Computed values

| Formula | Symmetry | Theory | Remark | Enthalpy of mixing ΔH_mix from the P21 end members YAgSSe and YAgSTe [meV atom⁻¹] |
|---|---|---|---|---|
| Ag₂Y₂S₂TeSe | P1 | DFT (LDA) | doubtful: it includes the strain energy of another functional's geometry | 5.350 |